Calculated properties

Within r2SCAN+rVV10, rhombohedral Mg2ScTe4 (R-3m, #166) is found to have a ΔHf of -0.9 eV per atom.
Within r2SCAN meta-GGA, triclinic MgZn5Ti12O30 (P1, #1) is found to have a volume per atom of 11 Å³ per atom.
Within r2SCAN meta-GGA, YbNiH3 (Pm-3m) is found to have a G of 59 GPa and a Young's modulus of 152 GPa.
Within RPBE, the (001) surface of CaCo2P2 (I4/mmm) is found to have a H adsorption energy (RPBE) of -0.10 eV, a N adsorption energy (RPBE) of -0.77 eV and a RPBE adsorption energy difference E_ads(H) − E_ads(N) of 0.67 eV.
Within r2SCAN meta-GGA, the orthorhombic ReRhIr2(001) surface (Cmcm, #63) (slab: large) is found to have an E_ads of H2O (r2SCAN) of -0.86 eV, an E_ads of NH3 (r2SCAN) of -1.47 eV and an adsorption energy of H2O relative to that of NH3 at the r²SCAN level of 0.61 eV.
Within G0W0 with spin-orbit coupling, monoclinic KSr(NH)(NH2) (P21/m, #11) is found to have a computed bandgap of 3.4 eV.
Ba4Pt2HfTiO12 (R3m) was studied in r2SCAN+rVV10, where its total magnetic moment per atom equals 0.0 Bohr magnetons per atom.
TlCu4Au3O12 (Im-3) was studied in r2SCAN meta-GGA, where its highest magnetic moment on any atom equals 0.79 μ_B, its saturation magnetic polarisation Js equals 0.00 T and its energy of the lowest non-ferromagnetic order relative to the ferromagnetic state equals -141 meV per magnetic atom.
Within r2SCAN meta-GGA, orthorhombic Sc3C2 (Fddd, #70) is found to have a G of 75 GPa and a Young's modulus of 182 GPa.
cubic Ni (P4132, #213) was studied in r2SCAN meta-GGA, where its total magnetic moment per atom equals 0.7 Bohr magnetons per atom. Measurements on Ni (Fm-3m) find a saturation moment per atom of 0.604 μB (extrapolated to 0 K).
Within r2SCAN meta-GGA, the (11-1) surface of LuAM (Lu4Al2O9) is found to have a surface energy of 1.4 J/m2.
Within r2SCAN+rVV10, the (010) surface of CsCuHfTe3 (Cmcm) is found to have a work function Φ of 1.3 eV.
Ti6PdAu (P4/mmm) was studied in r2SCAN meta-GGA, where its ΔHf equals -0.3 eV per atom.
Within r2SCAN meta-GGA, the tetragonal Ag2CuTaTe4(211) surface (P-42m, #111) (remark: may be polar) is found to have a surface energy of 0.5 J/m2.
Within r2SCAN+rVV10, cubic Ac3SbTe3 (P213, #198) is found to have a G of 31 GPa and a Young's modulus of 77 GPa.
monoclinic Na4LiCu5O6F2 (P21/m, #11) was studied in r2SCAN+U, where its ΔHf equals -1.5 eV per atom.
Within r2SCAN meta-GGA, rhombohedral Sc2HfZrCN3 (R3m, #160) is found to have a ρ_calc of 7.25 g/cm3, an energy relative to competing phases of 9 meV/atom, an atomization energy per atom of 7.14 eV per atom and a total density of states (TDOS) at EF of 0.13 per eV per atom.
monoclinic Rh2TiGa (C2/m, #12) was studied in r2SCAN meta-GGA, where its volume per atom equals 14 Å³ per atom.
Within r2SCAN meta-GGA, Pb2Ti3O8 (C2/m) is found to have a volume per atom of 14 Å³ per atom.
Li2Cu2HgZnSn2S8 (P-4) was studied in HSE06 hybrid DFT, where its computed bandgap equals 1.8 eV.
the cubic Hf7WC8(100) surface (Fm-3m, #225) was studied in r2SCAN meta-GGA, where its surface energy equals 1.7 J/m2.
triclinic GdGa23B8N32 (P1, #1) was studied in HSE06 hybrid DFT, where its computed bandgap equals 3.5 eV.
cubic Zr2CoSb2 (F-43m, #216) was studied in r2SCAN meta-GGA, where its total magnetic moment per atom equals 0.0 Bohr magnetons per atom.
rhombohedral In2SnB6O12 (R-3, #148) was studied in r2SCAN meta-GGA, where its volume per atom equals 12 Å³ per atom.
orthorhombic Tl2GeO3 (Cmc21, #36) was studied in HSE06 hybrid DFT, where its computed bandgap equals 2.3 eV.
the triclinic Rb3AlO3(001) surface (P-1, #2) was studied in r2SCAN meta-GGA, where its surface energy equals 0.4 J/m2.
cubic Be4B6O13 (I-43m, #217) was studied in r2SCANh, where its volume per atom equals 7 Å³ per atom.
WBSe3 (R3m) was studied in HSE06+D3, where its ΔHf equals -0.5 eV per atom.
Within HSE06 hybrid DFT, orthorhombic BaThS3 (Pnma, #62) is found to have a computed direct band gap of 2.45 eV and a computed electronic band gap Eg with SOC included of 2.38 eV.
CuGa3P2S2 (P-4m2) was studied in r2SCAN meta-GGA, where its G equals 47 GPa and its Young's modulus equals 119 GPa.
Within r2SCAN meta-GGA, the triclinic Ni3IrAs4Se4(100) surface (P1, #1) is found to have a surface energy of 0.5 J/m2.
Within DFT-LDA, orthorhombic Y3Cu5 (Cmcm, #63) is found to have a volume per atom of 18 Å³ per atom.